Computed values

- BiTl₂KBr₆ (#146): r²SCAN+rVV10 shifted to the HSE06 gap photon energy hν at the 1 per micron onset of direct absorption 4.00 eV, calculated energy difference ΔE (absorption onset minus band gap) 0.04 eV, photon energy hν at the 10 per micron onset of direct absorption 4.28 eV, direct-transition absorption coefficient α(589 nm) 0.00 per μm, limiting efficiency of a 0.5-micrometre-thick solar cell based on the direct absorption spectrum 0.0 %
- C9H15NO4 (P-1): r²SCAN+rVV10 shifted to the HSE06 gap photon energy hν at the 1 per micron onset of direct absorption 5.15 eV, calculated energy difference ΔE (absorption onset minus band gap) 0.01 eV, photon energy hν at the 10 per micron onset of direct absorption 5.15 eV, direct-transition absorption coefficient α(589 nm) 0.00 per μm, limiting efficiency of a 0.5-micrometre-thick solar cell based on the direct absorption spectrum 0.0 %